{"formula": "ScCuAl₂", "sg": "No. 12", "xc": "GGA-PBEsol", "density of states within about 0.4 eV of the Fermi level [states/eV per atom]": 0.519, "highest zone-centre vibration of the computed cell [cm⁻¹]": 373.6}
{"formula": "Nb8AsP7", "sg": "Cmm2", "case": "+1.6% biaxial strain in the (010) plane, other dimensions held", "xc": "HSE12s", "density of states within about 0.4 eV of the Fermi level [states/eV per atom]": 0.153, "energy relative to the unstrained cell [meV/atom]": 11.30, "mean in-plane stress, positive in tension [GPa]": 6.907}
{"formula": "ScNi₆P₄", "sg": "No. 187", "xc": "TPSS", "density of states within about 0.4 eV of the Fermi level [states/eV per atom]": 0.525}
{"formula": "ordered PtSe₁.₂Te₀.₈", "sg": "No. 156", "case": "0.5 GPa", "xc": "BEEF-vdW", "density of states within about 0.4 eV of the Fermi level [states/eV per atom]": 0.365}
{"formula": "YNi2SiAs", "sg": "Fmm2", "xc": "r²SCAN", "density of states within about 0.4 eV of the Fermi level [states/eV per atom]": 0.490, "highest zone-centre vibration of the computed cell [cm⁻¹]": 369.6}
{"formula": "GeIn₄STe₆", "sg": "No. 164", "case": "same cell size and shape as GeSc₄STe₆", "xc": "rVV10", "density of states within about 0.4 eV of the Fermi level [states/eV per atom]": 0.414}
{"formula": "Ir6Cu3MgZn2", "sg": "Cmm2", "xc": "r²SCAN", "density of states within about 0.4 eV of the Fermi level [states/eV per atom]": 0.687, "highest zone-centre vibration of the computed cell [cm⁻¹]": 308.3, "energy of mixing from Ir2CuZn and Ir2CuMg in the P4mm structure [meV/atom]": -7.480}
{"formula": "Ca₂CoPt₃", "sg": "No. 12", "xc": "DFT-LDA", "density of states within about 0.4 eV of the Fermi level [states/eV per atom]": 0.821, "largest spin moment on one atom [μB]": 1.149}
{"formula": "FeCo₂Ni₅", "sg": "No. 10", "xc": "r²SCAN", "density of states within about 0.4 eV of the Fermi level [states/eV per atom]": 0.900, "spin polarisation near the Fermi level [%]": -69.43, "highest zone-centre vibration of the computed cell [cm⁻¹]": 286.4, "largest spin moment on one atom [μB]": 3.038, "energy of mixing from Co3Ni5 and Fe3Ni5 in the P2/m structure [meV/atom]": -0.756}
{"formula": "ordered In₀.₅Al₀.₅Se", "sg": "No. 140", "xc": "MS2", "density of states within about 0.4 eV of the Fermi level [states/eV per atom]": 0.111}
{"formula": "Y₆Pt₃AlGa₂", "sg": "No. 5", "xc": "GGA-PBEsol", "density of states within about 0.4 eV of the Fermi level [states/eV per atom]": 0.799, "shear modulus (Hill average) [GPa]": 29.20, "Young's modulus (Hill average) [GPa]": 78.74, "highest zone-centre vibration of the computed cell [cm⁻¹]": 301.3, "energy of mixing from Y2PtAl and Y2PtGa in the Amm2 structure [meV/atom]": -1.273, "Poisson's ratio (Hill average)": 0.348}
{"formula": "TiTa₃Zr₂N₆", "sg": "No. 155", "xc": "r2SCAN+SOC", "density of states within about 0.4 eV of the Fermi level [states/eV per atom]": 0.384}